Task: estimate the hybrid DFT (HSE06) result for the (001) face of scheelite-type europium(II) molybdate (film 8.6 angstroms in thickness).
Answer: calculated electronic band gap 0.69 eV

Q: What does HISS+SOC give for the (100) face of Be4CdTe5 in I-4m2, #119 (film 4.1 angstroms in thickness)?
A: The ionization potential (IP) is 5.52 eV.

Task: estimate the DFT (r2SCAN) result for Au replacing In in L12 InPt3 (1-in-8 replacement).
Answer: density of states N(E) averaged over approximately EF ± 0.4 eV 0.749 states/eV per atom

Task: estimate the WC result for W replacing Ta (site 3 of 3) in ordered Ta1.5Nb2.5C3Si in P3m1, #156 (with 16.7% tungsten).
Answer: density of states N(E) averaged over approximately EF ± 0.4 eV 0.405 states/eV per atom

Task: estimate the DFT-PBEsol result for the neutral In vacancy (next to 1 As and 3 Sb) in ordered In0.5Al0.5As0.5Sb0.5 in R3m, #160 (32-atom cell, chemical potentials of the pure elements) (remark: doubtful).
Answer: formation energy E_f 1.51 eV

Q: What does HISS give for the (110) face of NiSbTi in F-43m, #216 (film 12.5 angstroms in thickness) (remark: doubtful: it includes the strain energy of another functional's geometry)?
A: The surface energy per unit area is 1.25 J m-2.

Q: What does DFT (LDA) give for K2CuCoH6 in P-3m1?
A: The calculated Eg^dir is 1.300 eV.

Task: estimate the PBEsol+D3(BJ) result for Al2InP2Sb in Imm2, #44.
Answer: calculated Eg^dir 0.592 eV

Q: What does HISS give for Sc2CoAl4Ge2 in I4/mmm?
A: The calculated electronic band gap is 0.00 eV.

Q: What does DFT-PBEsol give for CaAg2In2 in Fmmm?
A: The length of lattice vector a is 6.084 Å, the b is 6.102 Å and the lattice parameter c is 25.03 Å.

Task: estimate the DFT-PBEsol result for C3Ge2S3SiZn3 in P31m, #157.
Answer: calculated density 4.765 g/cm³, average nearest-neighbor distance ⟨dNN⟩ 2.047 Å, length of lattice vector a 5.821 Å, lattice parameter c 5.958 Å, Ge–neighbour distance averaged over the 3 closest atoms 2.037 Å and Si–neighbour distance averaged over the 3 closest atoms 1.929 Å

Q: What does r²SCAN+SOC give for the (100) surface of Li2SrSnSe4 in I-42m (10.5 Å film) (remark: doubtful: it includes the strain energy of another functional's geometry)?
A: The surface energy per unit area is 0.38 J m-2.

Q: What does PET-OMat-S (machine-learned potential) give for the (010) face of ordered Mg0.5Cd0.5S in Pmmn, #59 (film 7.9 angstroms in thickness)?
A: The surface energy per unit area is 0.33 J m-2.

Q: What does DFT (r2SCAN) give for Al2As2GaSb in Imm2, #44?
A: The formation enthalpy is -0.45 eV atom⁻¹.

Task: estimate the DFT-PBEsol result for the (11-20) face of CsErS2 in R-3m, #166 (film 8.1 angstroms in thickness) (remark: doubtful: the run may have ended in a false, metastable or unconverged electronic or spin state).
Answer: surface energy per unit area 0.56 J m-2

Task: estimate the r²SCAN+SOC result for the (100) face of Mo2Nb3W in Cmmm, #65 (film 6.8 angstroms in thickness) (remark: doubtful: it includes the strain energy of another functional's geometry).
Answer: surface energy per unit area 2.90 J m-2

Q: What does optB86b-vdW give for Al2Au2Sc3Zn2 in Cm, #8 (remark: doubtful: it includes the strain energy of another functional's geometry)?
A: The mixing energy relative to Sc3Au2Zn4 and Sc3Au2Al4 in the C2/m structure is -6.096 meV per atom.

Q: What does hybrid DFT (HSE06) give for the neutral S vacancy (next to 5 Ba and 1 Sn) in Ba3S4Sn in Pmm2, #25 (32-atom cell, chemical potentials of the pure elements) (remark: doubtful: it includes the strain energy of another functional's geometry)?
A: The formation energy E_f is 3.85 eV.

Task: estimate the DFT (r2SCAN) result for Mg2Pd9In in P4/mmm.
Answer: density of states N(E) averaged over approximately EF ± 0.4 eV 0.782 states/eV per atom

Q: What does DFT (r2SCAN) give for a neutral Ba antisite on the La site in Ag4Ba3La in P4/mmm, #123 (32-atom cell, chemical potentials of the pure elements)?
A: The formation energy E_f is 0.16 eV.

Q: What does DFT-PBEsol give for the (010) surface of Mn6Co5Ge in Cmmm (6.0 Å film)?
A: The electron work function is 4.83 eV.

Task: estimate the DFT-PBEsol result for the neutral In vacancy (next to 4 P) in ordered In0.8Ga0.2P0.8As0.2 in I-4m2, #119 (30-atom host supercell) (remark: doubtful).
Answer: net spin magnetic moment per cell 0.381 μB and highest spin moment of any atom 0.067 μB

Task: estimate the DFT (r2SCAN) result for Al2Rh2Sr in P4/nmm, #129.
Answer: density of states N(E) averaged over approximately EF ± 0.2 eV 0.410 states/eV per atom

Task: estimate the DFT-PBEsol result for the (11-20) surface of Y4InSnC2 in P-6m2 (5.4 Å film).
Answer: electron work function 3.04 eV

Q: What does vdW-DF give for IrLa2 in P-3m1, #164?
A: The density of states N(E) averaged over approximately EF ± 0.2 eV is 0.909 states/eV per atom and the ⟨vF⟩ is 3.870 10⁵ m/s.

Task: estimate the DFT (r2SCAN) result for Ir replacing Co in CoInSb in F-43m, #216 (1-in-8 replacement).
Answer: substitution energy -0.77 eV

Q: What does MACE-MPA-0 (machine-learned potential) give for the neutral Mg vacancy in LaMgRh4 in F-43m, #216 (24-atom cell, chemical potentials of the pure elements)?
A: The formation energy E_f is 1.79 eV.

Q: What does hybrid DFT (HSE06) give for the (100) face of BeS2Zn in Pna2_1, #33 (film 15.5 angstroms in thickness)?
A: The surface energy per unit area is 0.49 J m-2.

Task: estimate the DFT-PBEsol result for YInIr2O7 in Imma.
Answer: longitudinal sound velocity vl (polycrystalline) 6.072 km s⁻¹, S-wave velocity of the polycrystalline material 3.214 km s⁻¹ and Debye temperature derived from elastic moduli 473.3 K

Q: What does DFT (r2SCAN) give for the (010) face of Al2GaRu3 in Cmmm, #65 (film 12.6 angstroms in thickness)?
A: The average nearest-neighbor distance ⟨dNN⟩ is 2.576 Å, the separation of the film's two opposite outermost atomic planes is 10.54 Å and the shortest nearest-neighbor distance is 2.562 Å.

Task: estimate the HISS result for the (010) face of ordered In0.5Ga0.5P in Cm, #8 (film 10.0 angstroms in thickness) (remark: doubtful: it includes the strain energy of another functional's geometry).
Answer: surface energy per unit area 0.82 J m-2

Task: estimate the hybrid DFT (HSE06) result for the (11-20) surface of Nb2WCN2 in P-6m2 (4.4 Å film).
Answer: electron work function 4.19 eV